Simulation summary

At the RPBE-D3//r²SCAN+rVV10 level, aniline adsorbed on AlN(10-10), with one OH on each top Al and one H on each top N (1.08 intact molecules per nm²) (remark: not checked against measurements; the surface is metastable, as it has a lower form) shows an adsorption energy E_ads (negative = exothermic) of -0.64 eV.
According to optB88-vdW//rev-vdW-DF2, Si(CH3)3(OC(CH3)(CHC(CH3)(O))) adsorbed on Pt(111) (remark: the same calculation in rev-vdW-DF2 missed its lab check) has an E_ads (negative if bound) of -1.91 eV and an energy of formation from CH4(g), H2O(g), SiH4(g) and H2(g) of 3.61 eV.
According to optB88-vdW//rev-vdW-DF2, MoO2 adsorbed on Si-terminated Mo3Si(110) precovered with 8.9 O per nm² (surface cell area 1.35 nm²) (remark: the same calculation in rev-vdW-DF2 missed its lab check on clean surfaces; the surface itself rearranges; the layer rearranges into a lower form than its reference; the layer has a lower arrangement that the search missed) has an E_ads (negative if bound) of -5.84 eV and a ΔE_ads relative to the clean surface (positive = weaker adsorption) of -0.09 eV.
According to r²SCAN+rVV10//rev-vdW-DF2, SiCl4 on Si-terminated NbSi2(10-12) with a preadsorbed N(CH3)2 density of 3.3 × 10¹⁴ cm⁻² (surface cell area 1.53 nm²) (remark: the same calculation in rev-vdW-DF2 missed its lab check on clean surfaces; the search may have missed a lower arrangement of the layer) has an E_ads (negative if bound) of -0.49 eV and a ΔE_ads relative to the clean surface (positive = weaker adsorption) of -0.08 eV.
At the RPBE//rev-vdW-DF2 level, Al(C2H5)2(acac) adsorbed on Al/Cu-terminated θ-CuAl2(101) (acac: acetylacetonate) (remark: the same calculation in rev-vdW-DF2 missed its lab check) shows an E_ads (negative if bound) of 0.70 eV and a ΔE_form (ref. Al(s), CH4(g), H2O(g), H2(g)) of 8.42 eV.
At the r²SCAN+rVV10//rev-vdW-DF2 level, AlCl3 adsorbed on Ni(111) (remark: the same calculation in rev-vdW-DF2 missed its lab check; some starts fell apart, so it may be short-lived) shows an E_ads (negative if bound) of -2.25 eV and a formation energy relative to Al(s), HCl(g) and H2(g) of -5.37 eV.
According to r²SCAN+rVV10//rev-vdW-DF2, Al(CH3)2Cl adsorbed on Rh(100) (remark: the same calculation in rev-vdW-DF2 missed its lab check; some starts fell apart, so it may be short-lived) has an E_ads (negative if bound) of -2.72 eV and a ΔE_form (ref. Al(s), CH4(g), HCl(g), H2(g)) of -2.49 eV.
According to optB88-vdW//rev-vdW-DF2, Ru(acac)3 adsorbed on Al-terminated RuAl(100) precovered with 14.9 Al per nm² (1.61 nm² cell, acac: acetylacetonate) (remark: the same calculation in rev-vdW-DF2 missed its lab check on clean surfaces; the layer is metastable) has an E_ads (negative if bound) of -4.26 eV.
According to rev-vdW-DF2, MoF6 on CO/Mo(110) at a precoverage of 10.7 CO/nm² (surface cell area 1.12 nm²) (remark: this method missed its lab check on clean surfaces) has an E_ads (negative if bound) of -0.21 eV and a ΔE_ads relative to the clean surface (positive = weaker adsorption) of 2.39 eV.
According to optB88-vdW//rev-vdW-DF2, TaI5 on Al-terminated Al3Ta(110) with a preadsorbed CH3CH(CH2)CH3 density of 3.6 × 10¹⁴ cm⁻² (surface cell area 1.4 nm²) (remark: the same calculation in rev-vdW-DF2 missed its lab check on clean surfaces; the layer rearranges into a higher form than its reference, and a lower one may exist) has an E_ads (negative if bound) of -0.88 eV.
According to vdW-DF2, BCl3 on the clean WC(0001) surface, W-terminated (1.14 intact molecules per nm²) (remark: the same calculation in r2SCAN+rVV10 missed its lab check; at best metastable, as a reacted form is lower in r2SCAN+rVV10) has an adsorption energy E_ads (negative = exothermic) of -1.16 eV.
At the optB88-vdW//rev-vdW-DF2 level, Si2Cl6 adsorbed on Ni/Si-terminated NiSi(111) precovered with 1.3 iPr-amd per nm² (1.54 nm² cell, iPr-amd: N,N'-diisopropylacetamidinate) (remark: the same calculation in rev-vdW-DF2 missed its lab check on clean surfaces) shows an E_ads (negative if bound) of -0.87 eV.
At the RPBE-D3//r²SCAN+rVV10 level, WF6 on Si-H-terminated α-cristobalite SiO2(101) (4.9 Si-H per nm²) (0.61 intact molecules per nm²) (remark: not checked against measurements) shows an adsorption energy E_ads (negative = exothermic) of -0.28 eV.
According to RPBE-D3//r²SCAN+rVV10, C2H6 on aminated monoclinic-phase HfO2(001), 3.8 μ₂-NH2 and 3.8 μ₂-OH per nm² (0.95 intact molecules per nm²) (remark: not checked against measurements; the surface is metastable, as it has a lower form) has an adsorption energy E_ads (negative = exothermic) of -0.34 eV.
At the rev-vdW-DF2 level, acetic acid adsorbed on bare Ru(10-10) (coverage 1.09 per nm², intact) (remark: the same calculation in r2SCAN+rVV10 missed its lab check) shows an adsorption energy E_ads (negative = exothermic) of -1.10 eV.
At the r²SCAN+rVV10 level, AlEt3 adsorbed on Si(111), with one Cl on each top Si atom (coverage 0.87 per nm², intact) (remark: not checked against measurements; counts from the monomer, though the vapour can be largely dimers) shows an adsorption energy E_ads (negative = exothermic) of -0.53 eV.
According to RPBE-D3//r²SCAN+rVV10, SiMe4 adsorbed on bare rutile SnO2(110) (0.78 intact molecules per nm²) (remark: not checked against measurements; depends on the slab's thickness) has an adsorption energy E_ads (negative = exothermic) of -0.81 eV.
According to rev-vdW-DF2//r²SCAN+rVV10, ZnEt2 adsorbed on fluorinated MgO(111), with 13.1 bridging F per nm² (1.09 intact molecules per nm²) (remark: not checked against measurements) has an adsorption energy E_ads (negative = exothermic) of -0.35 eV.
At the r²SCAN+rVV10//rev-vdW-DF2 level, O3 adsorbed on Ir(111) precovered with 1.9 (EtCp) per nm² (1.61 nm² cell) (remark: the same calculation in rev-vdW-DF2 missed its lab check on clean surfaces; includes a transfer of charge that depends on the cell, and is probably overstated; an adsorbed state may be short-lived; only a state on top of the layer, and a chemisorbed one may have been missed; it may split as it lands) shows an E_ads (negative if bound) of -0.90 eV.
At the HSE06-D3//r²SCAN+rVV10 level, CoCp(CO)2 adsorbed on bare β-Si3N4(0001) (0.67 intact molecules per nm²) (remark: not checked against measurements; the surface is metastable, as it has a lower form) shows an adsorption energy E_ads (negative = exothermic) of -6.70 eV.
According to RPBE-D3//r²SCAN+rVV10, GaEt3 adsorbed on 4H-SiC(0001), with one H on each top Si atom (1.02 intact molecules per nm²) (remark: not checked against measurements) has an adsorption energy E_ads (negative = exothermic) of -0.61 eV.
At the optB88-vdW//rev-vdW-DF2 level, SiHCl3 adsorbate on the Si-terminated (021) surface of ZrSi2 (axis setting c < a < b) (remark: the same calculation in rev-vdW-DF2 missed its lab check) shows an E_ads (negative if bound) of -0.47 eV and a ΔE_form with HCl, SiH4 and H2 gases as the energy reference of -2.97 eV.
According to HSE06-D3//r²SCAN+rVV10, hexafluorobutadiene adsorbed on fluorinated bixbyite Y2O3(111), with 3.1 bridging F per nm² (0.52 intact molecules per nm²) (remark: not checked against measurements; at best metastable, as a reacted form is lower in r2SCAN+rVV10) has an adsorption energy E_ads (negative = exothermic) of -2.11 eV.
According to HSE06-D3//r²SCAN+rVV10, AlMe2(OiPr) adsorbed on a free monolayer of WS2 (0.72 intact molecules per nm²) (remark: not checked against measurements; counts from the monomer, though the vapour can be largely dimers) has an adsorption energy E_ads (negative = exothermic) of -0.99 eV.
At the rev-vdW-DF2 level, I2 adsorbed on silicon-terminated RhSi(011) with the MnP structure (lattice axes b < a < c) and a precoverage of 8.8 Cl per nm² (surface cell area 1.58 nm²) (remark: this method missed its lab check on clean surfaces) shows an E_ads (negative if bound) of -0.72 eV.
At the RPBE//rev-vdW-DF2 level, HfF4 adsorbed on the Hf/N-terminated HfN(100) surface (remark: the same calculation in rev-vdW-DF2 missed its lab check) shows an E_ads (negative if bound) of -2.07 eV and a formation energy relative to Hf(s), HF(g) and H2(g) of -8.52 eV.
According to optB88-vdW//rev-vdW-DF2, CH4 on Al/Rh-terminated RhAl(110) with 7.9 preadsorbed CH3 per nm² (surface cell area 1.01 nm²) (remark: the same calculation in rev-vdW-DF2 missed its lab check on clean surfaces) has an E_ads (negative if bound) of -0.16 eV and a ΔE_ads relative to the clean surface (positive = weaker adsorption) of 0.00 eV.
At the r²SCAN+rVV10//rev-vdW-DF2 level, Al(C2H5)2Cl on the Al-terminated (100) surface of NiAl (remark: the same calculation in rev-vdW-DF2 missed its lab check; some starts fell apart, so it may be short-lived) shows an E_ads (negative if bound) of -2.27 eV and a ΔE_form (ref. Al(s), CH4(g), HCl(g), H2(g)) of -0.26 eV.
According to RPBE//rev-vdW-DF2, adsorbed SiH2I2 on tetragonal MoSi2(112) (Si termination, 8.1 Cl/nm² preadsorbed) (surface cell area 1.24 nm²) (remark: the same calculation in rev-vdW-DF2 missed its lab check on clean surfaces; the surface itself rearranges; the layer has a lower arrangement that the search missed; may include a further rebuilding of the surface) has an E_ads (negative if bound) of 0.30 eV and a ΔE_ads relative to the clean surface (positive = weaker adsorption) of 0.13 eV.
At the rev-vdW-DF2//r²SCAN+rVV10 level, CH4 adsorbed on fluorinated α-Al2O3(1-102) with 8.2 terminal F and 8.2 bridging F per nm² (0.82 intact molecules per nm²) (remark: not checked against measurements; the surface is metastable, as it has a lower form) shows an adsorption energy E_ads (negative = exothermic) of -0.11 eV.
According to rev-vdW-DF2//r²SCAN+rVV10, hexafluorobutadiene adsorbed on Ge(100)-(2×1), with one Cl on each dimer atom (0.78 intact molecules per nm²) (remark: not checked against measurements) has an adsorption energy E_ads (negative = exothermic) of -0.26 eV.
At the r²SCAN+rVV10//rev-vdW-DF2 level, atomic Cl adsorbed on Al-terminated Al3Ti(110) precovered with 8.6 C per nm² (1.4 nm² cell) (remark: the same calculation in rev-vdW-DF2 missed its lab check on clean surfaces; the surface itself rearranges; the layer rearranges into a lower form than its reference; may include a further rebuilding of the surface) shows an E_ads (negative if bound) of -4.78 eV and a ΔE_ads relative to the clean surface (positive = weaker adsorption) of -1.04 eV.